Relaxed structures from a DFT study of O substituting for N at the Σ3 (112)[1-10] symmetric tilt grain boundary in rock-salt TiN

They can include metastable forms and reference structures, such as a clean host or a free molecule. Learned potentials proposed many of the starting structures, and made any amorphous part.

A slab (119 N, 1 O and 120 Ti atoms), relaxed in r2SCAN with the first 40 atoms held:
240
Lattice="5.9852 7.3304 0 -5.9852 7.3304 0 0 0 39.68" pbc="T T F"
N 0.75 2.449 18.361
N -2.242 9.779 18.361
N 0.75 9.779 18.361
N 3.743 9.779 18.361
Ti -2.242 6.079 18.452
Ti 0.75 6.079 18.452
Ti 3.743 6.079 18.452
Ti 0.75 13.409 18.452
Ti -0.746 1.208 19.021
Ti -3.738 8.538 19.021
Ti -0.746 8.538 19.021
Ti 2.247 8.538 19.021
N -3.738 4.833 19.073
N -0.746 4.833 19.073
N 2.247 4.832 19.073
N -0.746 12.163 19.073
Ti -2.242 3.813 20.274
Ti 0.75 3.812 20.274
N -5.235 7.529 20.27
N -2.242 7.529 20.27
N 0.75 7.529 20.27
N 3.743 7.529 20.27
Ti -2.242 11.143 20.274
Ti 0.75 11.143 20.274
Ti -0.746 1.197 21.525
N -3.738 4.823 21.477
N -0.746 4.823 21.477
N 2.247 4.823 21.477
Ti -3.738 8.526 21.525
Ti -0.746 8.527 21.525
Ti 2.247 8.527 21.525
N -0.746 12.153 21.477
Ti -2.242 6.064 22.105
Ti 0.75 6.064 22.105
Ti 3.743 6.064 22.105
Ti 0.75 13.394 22.105
N 0.75 2.441 22.181
N -2.242 9.771 22.181
N 0.75 9.771 22.181
N 3.743 9.771 22.181
N 0.776 4.748 6.499
O 3.741 4.722 6.514
N -2.244 4.757 6.493
N 0.721 12.079 6.499
Ti -0.749 3.748 7.156
Ti 2.2 3.701 7.22
Ti -0.703 11.031 7.22
Ti 2.246 11.078 7.156
N 0.755 2.373 7.945
N 0.742 9.703 7.944
Ti -2.244 5.988 7.971
Ti 0.754 5.99 7.981
Ti 3.742 5.99 8.022
N -2.244 9.696 7.955
N 3.741 9.703 7.954
Ti 0.743 13.321 7.981
Ti -0.739 1.249 8.791
N -3.739 4.861 8.831
N -0.749 4.861 8.831
N 2.242 4.856 8.845
Ti -3.726 8.555 8.823
Ti -0.763 8.555 8.823
Ti 2.235 8.58 8.791
N -0.745 12.187 8.845
Ti -2.244 3.631 9.745
Ti 0.751 3.635 9.748
N -5.24 7.307 9.665
N -2.244 7.306 9.667
N 0.753 7.308 9.666
N 3.741 7.303 9.658
Ti 0.745 10.966 9.748
Ti -2.244 10.965 9.752
N -0.748 2.374 10.536
Ti -3.734 6.097 10.541
Ti -0.755 6.097 10.54
Ti 2.236 6.084 10.541
N -3.741 9.704 10.547
N -0.747 9.704 10.547
N 2.246 9.705 10.536
Ti -0.739 13.414 10.541
Ti 0.741 1.163 11.398
N -2.244 4.854 11.432
N 0.745 4.855 11.438
N 3.742 4.854 11.438
Ti -2.244 8.495 11.406
Ti 0.757 8.493 11.398
Ti 3.741 8.483 11.38
N 0.753 12.186 11.439
Ti -0.749 3.614 12.296
Ti 2.246 3.612 12.303
N -3.741 7.286 12.282
N -0.747 7.286 12.282
N 2.245 7.285 12.281
N 5.238 7.285 12.281
Ti -0.748 10.942 12.303
Ti 2.245 10.944 12.296
N 0.749 2.394 13.14
Ti 3.741 6.056 13.148
N -2.243 9.725 13.144
N 0.75 9.725 13.14
N 3.742 9.723 13.134
Ti -2.244 6.047 13.152
Ti 0.749 6.054 13.153
Ti 0.748 13.384 13.153
Ti -0.747 1.195 14.017
N -3.74 4.848 14.02
N -0.746 4.849 14.021
N 2.246 4.849 14.022
Ti -3.739 8.52 14.016
Ti -0.746 8.52 14.016
Ti 2.248 8.525 14.017
N -0.748 12.18 14.022
Ti -2.242 3.623 14.861
Ti 0.747 3.621 14.858
N -5.236 7.28 14.865
N -2.243 7.28 14.865
N 0.751 7.281 14.864
N 3.743 7.281 14.865
Ti -2.242 10.953 14.86
Ti 0.753 10.952 14.858
N -0.747 2.405 15.725
N -3.74 9.736 15.724
N -0.746 9.736 15.724
N 2.247 9.735 15.725
Ti -3.738 6.081 15.78
Ti -0.747 6.081 15.78
Ti 2.246 6.08 15.779
Ti -0.745 13.41 15.778
Ti 0.751 1.175 16.568
N -2.243 4.862 16.622
N 0.75 4.861 16.621
N 3.743 4.861 16.621
Ti -2.242 8.506 16.571
Ti 0.751 8.505 16.568
Ti 3.743 8.506 16.568
N 0.75 12.192 16.621
Ti -0.745 3.626 17.487
Ti 2.247 3.626 17.488
N -3.739 7.268 17.475
N -0.746 7.268 17.475
N 2.247 7.268 17.474
N 5.239 7.268 17.474
Ti -0.746 10.956 17.488
Ti 2.247 10.956 17.487
Ti -0.746 3.61 23.061
Ti 2.247 3.61 23.061
N -3.739 7.261 23.071
N -0.746 7.261 23.071
N 2.246 7.261 23.071
N 5.239 7.261 23.071
Ti -0.745 10.94 23.061
Ti 2.247 10.94 23.061
N -2.242 4.853 23.927
N 0.75 4.853 23.927
N 3.743 4.853 23.927
N 0.75 12.183 23.927
Ti 0.751 1.172 23.974
Ti -2.242 8.502 23.974
Ti 0.751 8.502 23.974
Ti 3.743 8.502 23.974
N -0.746 2.395 24.826
Ti -3.738 6.08 24.763
Ti -0.745 6.08 24.763
Ti 2.247 6.08 24.763
N -3.739 9.725 24.826
N -0.746 9.725 24.826
N 2.246 9.725 24.826
Ti -0.745 13.411 24.763
Ti -2.243 3.621 25.684
Ti 0.75 3.621 25.684
N -5.235 7.27 25.681
N -2.243 7.27 25.681
N 0.75 7.27 25.681
N 3.743 7.27 25.681
Ti -2.243 10.952 25.684
Ti 0.75 10.952 25.684
Ti -0.747 1.166 26.534
N -3.74 4.838 26.525
N -0.747 4.838 26.525
N 2.246 4.838 26.525
Ti -3.74 8.496 26.534
Ti -0.747 8.496 26.534
Ti 2.246 8.496 26.534
N -0.747 12.169 26.525
N 0.749 2.395 27.403
Ti -2.243 6.041 27.388
Ti 0.749 6.041 27.388
Ti 3.742 6.041 27.387
N -2.244 9.725 27.403
N 0.749 9.725 27.403
N 3.742 9.725 27.403
Ti 0.749 13.372 27.388
N -3.74 7.29 28.249
N -0.747 7.29 28.249
N 2.245 7.29 28.249
N 5.238 7.29 28.249
Ti -0.747 3.598 28.288
Ti 2.245 3.598 28.288
Ti -0.747 10.928 28.288
Ti 2.245 10.928 28.288
Ti 0.748 1.196 29.135
N -2.244 4.811 29.137
N 0.749 4.811 29.137
N 3.742 4.811 29.137
Ti -2.245 8.526 29.135
Ti 0.748 8.526 29.135
Ti 3.741 8.526 29.135
N 0.749 12.141 29.137
Ti -3.74 6.063 29.932
Ti -0.748 6.063 29.932
Ti 2.245 6.063 29.932
Ti -0.748 13.394 29.932
N -0.747 2.406 30.019
N -3.74 9.737 30.019
N -0.747 9.737 30.019
N 2.245 9.737 30.019
N -5.236 7.294 30.848
N -2.244 7.294 30.848
N 0.749 7.294 30.848
N 3.741 7.294 30.848
Ti -2.244 3.681 30.866
Ti 0.749 3.681 30.866
Ti -2.244 11.011 30.866
Ti 0.749 11.011 30.866
Ti -0.748 1.087 31.709
N -3.74 4.791 31.724
N -0.747 4.791 31.724
N 2.245 4.791 31.724
Ti -3.741 8.417 31.709
Ti -0.748 8.417 31.709
Ti 2.245 8.417 31.709
N -0.747 12.122 31.724
Ti -2.244 6.165 32.514
Ti 0.748 6.165 32.514
Ti 3.741 6.165 32.514
Ti 0.748 13.496 32.514
N -3.74 7.18 33.175
N -0.748 7.18 33.175
N 2.245 7.18 33.175
N 5.238 7.18 33.175

A slab (119 N, 1 O and 120 Ti atoms), relaxed in r2SCAN with the first 40 atoms held:
240
Lattice="5.9852 7.3304 0 -5.9852 7.3304 0 0 0 39.68" pbc="T T F"
N 0.75 2.449 18.361
N -2.242 9.779 18.361
N 0.75 9.779 18.361
N 3.743 9.779 18.361
Ti -2.242 6.079 18.452
Ti 0.75 6.079 18.452
Ti 3.743 6.079 18.452
Ti 0.75 13.409 18.452
Ti -0.746 1.208 19.021
Ti -3.738 8.538 19.021
Ti -0.746 8.538 19.021
Ti 2.247 8.538 19.021
N -3.738 4.833 19.073
N -0.746 4.833 19.073
N 2.247 4.832 19.073
N -0.746 12.163 19.073
Ti -2.242 3.813 20.274
Ti 0.75 3.812 20.274
N -5.235 7.529 20.27
N -2.242 7.529 20.27
N 0.75 7.529 20.27
N 3.743 7.529 20.27
Ti -2.242 11.143 20.274
Ti 0.75 11.143 20.274
Ti -0.746 1.197 21.525
N -3.738 4.823 21.477
N -0.746 4.823 21.477
N 2.247 4.823 21.477
Ti -3.738 8.526 21.525
Ti -0.746 8.527 21.525
Ti 2.247 8.527 21.525
N -0.746 12.153 21.477
Ti -2.242 6.064 22.105
Ti 0.75 6.064 22.105
Ti 3.743 6.064 22.105
Ti 0.75 13.394 22.105
N 0.75 2.441 22.181
N -2.242 9.771 22.181
N 0.75 9.771 22.181
N 3.743 9.771 22.181
N 0.819 4.719 6.464
N -2.243 4.77 6.474
N 0.68 12.05 6.464
Ti -0.763 3.767 7.143
Ti 2.261 11.097 7.143
Ti 2.144 3.611 7.249
Ti -0.645 10.942 7.249
Ti 0.796 5.985 7.948
N -2.243 9.696 7.892
N 3.742 9.719 7.937
Ti 0.703 13.316 7.948
N 0.77 2.38 7.966
Ti -2.243 5.994 7.978
N 0.729 9.71 7.967
Ti 3.743 6.058 8.15
Ti -0.729 1.269 8.795
N 2.248 4.848 8.838
N -3.747 4.872 8.816
N -0.74 4.872 8.817
Ti -3.708 8.557 8.82
Ti -0.78 8.557 8.82
Ti 2.226 8.599 8.796
N -0.749 12.178 8.838
Ti -2.243 3.631 9.741
Ti 0.758 3.648 9.737
N -5.237 7.305 9.659
N -2.243 7.296 9.671
N 0.751 7.305 9.66
N 3.742 7.299 9.661
Ti -2.244 10.974 9.749
Ti 0.739 10.979 9.736
N -0.746 2.382 10.54
Ti -3.74 6.094 10.53
Ti -0.748 6.095 10.53
N -3.738 9.706 10.545
N -0.749 9.706 10.545
N 2.245 9.712 10.541
Ti 2.229 6.071 10.552
Ti -0.731 13.402 10.552
Ti 0.741 1.163 11.395
N 3.742 4.849 11.442
N -2.243 4.859 11.425
N 0.74 4.853 11.44
Ti -2.243 8.49 11.41
Ti 0.757 8.494 11.396
Ti 3.742 8.476 11.384
N 0.76 12.184 11.44
Ti -0.754 3.612 12.299
Ti 2.246 3.61 12.303
N -3.742 7.287 12.279
N -0.744 7.287 12.279
N 2.244 7.284 12.284
N 5.239 7.284 12.284
Ti -0.748 10.941 12.304
Ti 2.252 10.943 12.298
N 0.75 2.394 13.139
Ti -2.243 6.049 13.146
N -2.243 9.723 13.145
N 0.75 9.723 13.139
N 3.742 9.725 13.132
Ti 0.748 6.059 13.155
Ti 3.742 6.055 13.151
Ti 0.75 13.389 13.155
Ti -0.748 1.198 14.014
N -3.74 4.847 14.019
N -0.745 4.848 14.019
N 2.247 4.849 14.022
Ti -3.738 8.518 14.017
Ti -0.746 8.518 14.017
Ti 2.25 8.528 14.014
N -0.748 12.18 14.023
Ti -2.242 3.626 14.865
Ti 0.749 3.62 14.858
N -5.236 7.282 14.865
N -2.242 7.28 14.865
N 0.751 7.282 14.865
N 3.743 7.281 14.864
Ti -2.242 10.95 14.862
Ti 0.752 10.951 14.858
N -0.748 2.404 15.725
N -3.74 9.736 15.724
N -0.745 9.736 15.724
N 2.248 9.735 15.725
Ti -3.736 6.079 15.777
Ti -0.748 6.079 15.777
Ti 2.245 6.079 15.778
Ti -0.744 13.409 15.777
Ti 0.752 1.174 16.568
N -2.243 4.863 16.623
N 0.75 4.861 16.621
N 3.743 4.861 16.621
Ti -2.241 8.508 16.57
Ti 0.75 8.504 16.569
Ti 3.744 8.505 16.569
N 0.751 12.192 16.621
Ti -0.745 3.625 17.486
Ti 2.247 3.626 17.489
N -3.739 7.268 17.475
N -0.747 7.267 17.474
N 2.247 7.268 17.474
N 5.239 7.269 17.475
Ti -0.745 10.956 17.489
Ti 2.246 10.955 17.486
Ti -0.745 3.608 23.061
Ti 2.247 3.61 23.059
N -3.738 7.26 23.071
N -0.747 7.26 23.071
N 2.245 7.258 23.073
N 5.24 7.258 23.073
Ti -0.745 10.94 23.059
Ti 2.246 10.938 23.061
N 0.75 4.85 23.927
N 3.743 4.849 23.928
N -2.242 4.851 23.928
N 0.751 12.181 23.928
Ti 0.748 1.171 23.971
Ti -2.242 8.503 23.977
Ti 0.753 8.501 23.972
Ti 3.743 8.5 23.97
N -0.747 2.394 24.824
Ti -3.739 6.081 24.762
Ti -0.744 6.081 24.763
Ti 2.247 6.077 24.764
N -3.739 9.722 24.827
N -0.746 9.722 24.827
N 2.247 9.725 24.825
Ti -0.746 13.407 24.763
Ti -2.243 3.619 25.685
Ti 0.756 3.613 25.69
N -5.236 7.267 25.682
N -2.243 7.266 25.682
N 0.75 7.268 25.682
N 3.743 7.271 25.677
Ti -2.243 10.945 25.689
Ti 0.744 10.944 25.69
Ti -0.743 1.165 26.533
N -3.739 4.835 26.522
N -0.748 4.835 26.523
N 2.246 4.84 26.52
Ti -3.738 8.491 26.537
Ti -0.748 8.491 26.537
Ti 2.242 8.496 26.532
N -0.748 12.171 26.52
N 0.752 2.389 27.406
Ti -2.244 6.042 27.397
Ti 0.746 6.035 27.392
Ti 3.741 6.035 27.394
N -2.243 9.719 27.407
N 0.746 9.719 27.406
N 3.742 9.718 27.4
Ti 0.752 13.365 27.392
N 2.247 7.285 28.248
N 5.237 7.285 28.248
Ti -0.752 3.592 28.28
Ti 2.245 3.609 28.271
N -3.738 7.289 28.252
N -0.749 7.289 28.251
Ti -0.747 10.94 28.272
Ti 2.25 10.923 28.281
Ti 0.751 1.188 29.131
N -2.243 4.811 29.137
N 0.749 4.811 29.129
N 3.742 4.813 29.134
Ti -2.244 8.528 29.145
Ti 0.746 8.518 29.131
Ti 3.74 8.527 29.138
N 0.748 12.141 29.13
Ti -3.755 6.059 29.93
Ti -0.733 6.059 29.93
Ti 2.258 6.051 29.933
Ti -0.761 13.382 29.932
N -0.741 2.396 30.015
N -3.74 9.724 30.026
N -0.747 9.724 30.026
N 2.239 9.727 30.016
Ti -2.244 3.666 30.847
Ti 0.746 3.673 30.833
N 3.741 7.295 30.849
Ti 0.752 11.003 30.833
N -5.238 7.286 30.853
N -2.244 7.282 30.862
N 0.751 7.286 30.854
Ti -2.244 10.99 30.926
Ti -0.726 1.068 31.706
N -3.74 4.776 31.716
N -0.747 4.776 31.716
N 2.241 4.81 31.695
Ti 2.223 8.399 31.706
N -0.743 12.14 31.695
Ti -3.672 8.452 31.831
Ti -0.815 8.452 31.831
O -2.243 9.631 32.385
Ti -2.244 6.101 32.491
Ti 0.744 6.146 32.5
Ti 3.741 6.168 32.515
Ti 0.753 13.476 32.5
N -3.735 7.128 33.188
N -0.752 7.128 33.188
N 2.238 7.17 33.173
N 5.244 7.17 33.172

A slab (120 N and 120 Ti atoms), relaxed in r2SCAN with the first 40 atoms held:
240
Lattice="5.9852 7.3304 0 -5.9852 7.3304 0 0 0 39.68" pbc="T T F"
N 0.75 2.449 18.361
N -2.242 9.779 18.361
N 0.75 9.779 18.361
N 3.743 9.779 18.361
Ti -2.242 6.079 18.452
Ti 0.75 6.079 18.452
Ti 3.743 6.079 18.452
Ti 0.75 13.409 18.452
Ti -0.746 1.208 19.021
Ti -3.738 8.538 19.021
Ti -0.746 8.538 19.021
Ti 2.247 8.538 19.021
N -3.738 4.833 19.073
N -0.746 4.833 19.073
N 2.247 4.832 19.073
N -0.746 12.163 19.073
Ti -2.242 3.813 20.274
Ti 0.75 3.812 20.274
N -5.235 7.529 20.27
N -2.242 7.529 20.27
N 0.75 7.529 20.27
N 3.743 7.529 20.27
Ti -2.242 11.143 20.274
Ti 0.75 11.143 20.274
Ti -0.746 1.197 21.525
N -3.738 4.823 21.477
N -0.746 4.823 21.477
N 2.247 4.823 21.477
Ti -3.738 8.526 21.525
Ti -0.746 8.527 21.525
Ti 2.247 8.527 21.525
N -0.746 12.153 21.477
Ti -2.242 6.064 22.105
Ti 0.75 6.064 22.105
Ti 3.743 6.064 22.105
Ti 0.75 13.394 22.105
N 0.75 2.441 22.181
N -2.242 9.771 22.181
N 0.75 9.771 22.181
N 3.743 9.771 22.181
N 0.818 4.72 6.464
N -2.244 4.772 6.473
N 0.679 12.051 6.464
Ti -0.764 3.769 7.143
Ti 2.261 11.099 7.143
Ti 2.143 3.613 7.249
Ti -0.646 10.943 7.249
Ti 0.795 5.987 7.948
N -2.244 9.697 7.891
N 3.741 9.721 7.936
Ti 0.702 13.318 7.948
N 0.769 2.381 7.966
Ti -2.244 5.996 7.978
N 0.728 9.712 7.966
Ti 3.742 6.059 8.15
Ti -0.73 1.271 8.794
N 2.247 4.849 8.839
N -3.747 4.873 8.816
N -0.741 4.874 8.816
Ti -3.708 8.558 8.82
Ti -0.781 8.559 8.82
Ti 2.225 8.601 8.795
N -0.75 12.179 8.839
Ti -2.244 3.632 9.741
Ti 0.757 3.65 9.737
N -5.237 7.306 9.659
N -2.244 7.297 9.671
N 0.75 7.306 9.659
N 3.742 7.3 9.66
Ti -2.244 10.975 9.749
Ti 0.739 10.98 9.736
N -0.746 2.383 10.54
Ti -3.741 6.095 10.529
Ti -0.748 6.096 10.53
N -3.738 9.707 10.545
N -0.749 9.707 10.545
N 2.245 9.713 10.54
Ti 2.229 6.072 10.552
Ti -0.731 13.403 10.552
Ti 0.741 1.164 11.395
N -2.244 4.86 11.424
N 0.739 4.854 11.44
N 3.742 4.851 11.442
Ti -2.244 8.491 11.41
Ti 0.757 8.495 11.396
Ti 3.741 8.478 11.383
N 0.759 12.185 11.44
Ti -0.755 3.613 12.298
Ti 2.245 3.612 12.303
N -3.743 7.288 12.278
N -0.745 7.288 12.278
N 2.244 7.285 12.283
N 5.239 7.285 12.284
Ti -0.748 10.942 12.303
Ti 2.251 10.944 12.297
N 0.749 2.394 13.138
Ti -2.244 6.05 13.146
N -2.244 9.724 13.145
N 0.749 9.724 13.139
N 3.742 9.726 13.132
Ti 0.748 6.06 13.155
Ti 3.742 6.057 13.151
Ti 0.749 13.39 13.155
Ti -0.748 1.199 14.013
N -3.741 4.848 14.019
N -0.746 4.849 14.019
N 2.246 4.85 14.022
Ti -3.738 8.519 14.017
Ti -0.747 8.519 14.017
Ti 2.249 8.529 14.014
N -0.748 12.181 14.022
Ti -2.242 3.627 14.865
Ti 0.748 3.621 14.858
N -5.236 7.283 14.865
N -2.243 7.28 14.865
N 0.751 7.283 14.865
N 3.743 7.281 14.864
Ti -2.242 10.951 14.863
Ti 0.751 10.951 14.858
N -0.748 2.405 15.725
N -3.74 9.736 15.724
N -0.745 9.736 15.724
N 2.248 9.736 15.725
Ti -3.736 6.08 15.777
Ti -0.748 6.08 15.777
Ti 2.244 6.08 15.778
Ti -0.744 13.409 15.777
Ti 0.752 1.175 16.568
N -2.243 4.863 16.623
N 0.75 4.862 16.621
N 3.743 4.861 16.621
Ti -2.242 8.509 16.571
Ti 0.75 8.504 16.568
Ti 3.743 8.505 16.568
N 0.751 12.192 16.621
Ti -0.745 3.625 17.485
Ti 2.247 3.626 17.489
N -3.739 7.268 17.475
N -0.747 7.268 17.474
N 2.246 7.269 17.474
N 5.239 7.269 17.475
Ti -0.745 10.956 17.488
Ti 2.246 10.955 17.486
Ti -0.745 3.609 23.062
Ti 2.247 3.61 23.059
N -3.738 7.26 23.072
N -0.748 7.261 23.072
N 2.245 7.258 23.074
N 5.241 7.258 23.074
Ti -0.746 10.94 23.059
Ti 2.245 10.939 23.062
N 0.749 4.849 23.928
N 3.743 4.848 23.93
N -2.242 4.851 23.928
N 0.751 12.18 23.928
Ti 0.749 1.173 23.97
Ti -2.242 8.504 23.978
Ti 0.752 8.503 23.97
Ti 3.743 8.498 23.975
N -0.748 2.395 24.825
Ti -3.739 6.082 24.763
Ti -0.744 6.082 24.763
Ti 2.245 6.072 24.765
N -3.74 9.721 24.829
N -0.745 9.721 24.829
N 2.248 9.725 24.825
Ti -0.743 13.403 24.763
Ti -2.243 3.62 25.681
Ti 0.756 3.61 25.691
N -5.236 7.267 25.683
N -2.243 7.265 25.685
N 0.75 7.267 25.683
N 3.743 7.275 25.669
Ti -2.243 10.94 25.691
Ti 0.744 10.94 25.692
Ti -0.74 1.166 26.536
N -3.739 4.833 26.524
N -0.748 4.833 26.524
N 2.247 4.839 26.521
Ti -3.738 8.488 26.541
Ti -0.748 8.487 26.541
Ti 2.238 8.497 26.535
N -0.749 12.169 26.521
N 0.755 2.387 27.41
Ti -2.244 6.042 27.404
Ti 0.747 6.032 27.398
Ti 3.741 6.052 27.366
N -2.243 9.716 27.412
N 0.742 9.718 27.41
N 3.742 9.717 27.399
Ti 0.752 13.363 27.397
N 2.247 7.282 28.247
N 5.237 7.282 28.247
Ti -0.751 3.587 28.284
Ti 2.252 3.618 28.274
N -3.737 7.287 28.256
N -0.75 7.287 28.255
Ti -0.754 10.948 28.276
Ti 2.25 10.918 28.284
Ti 0.752 1.18 29.131
N -2.244 4.809 29.14
N 0.75 4.806 29.131
N 3.742 4.81 29.122
Ti 0.744 8.511 29.131
Ti 3.74 8.517 29.135
N 0.748 12.137 29.131
Ti -2.244 8.524 29.154
Ti 2.27 6.038 29.924
Ti -3.762 6.053 29.93
Ti -0.727 6.053 29.929
Ti -0.773 13.369 29.923
N -0.74 2.392 30.013
N -3.738 9.721 30.033
N -0.749 9.721 30.034
N 2.238 9.723 30.014
Ti -2.244 3.666 30.845
Ti 0.756 3.673 30.833
N 3.741 7.291 30.844
Ti 0.742 11.003 30.833
N -5.245 7.278 30.854
N -2.244 7.272 30.876
N 0.757 7.277 30.854
Ti -2.244 10.902 31.053
Ti -0.728 1.062 31.698
N -3.742 4.763 31.709
N -0.745 4.763 31.709
N 2.239 4.821 31.683
Ti 2.224 8.392 31.698
N -0.742 12.152 31.683
Ti -3.653 8.46 31.865
Ti -0.836 8.46 31.865
N -2.244 9.617 32.438
Ti -2.244 6.087 32.505
Ti 0.742 6.143 32.506
Ti 3.741 6.166 32.508
Ti 0.754 13.474 32.506
N -3.736 7.087 33.205
N -0.752 7.087 33.205
N 2.238 7.171 33.167
N 5.244 7.171 33.167
